Computed values

Electrons in Cu2MgIn2S5 (Cm, No. 8) was studied in HSE06 with spin–orbit coupling, where its thermoelectric power (TEP) at 600 K with doping of 1e+18 per cubic centimetre equals -373 μV K⁻¹, its thermoelectric power (TEP) at 600 K with doping of 1e+19 per cubic centimetre equals -187 μV K⁻¹ and its thermoelectric power (TEP) at 600 K with doping of 1e+20 per cubic centimetre equals -61 μV K⁻¹.